DFT results

- monoclinic Lu$_4$Ni$_2$PbGe$_4$ in C2/m: r2SCAN ρ 10.39 g/cm^3, ΔE vs. competing phases 43 meV atom⁻¹, cohesive energy 4.82 eV atom⁻¹, density of states at the Fermi energy 0.37 per eV per atom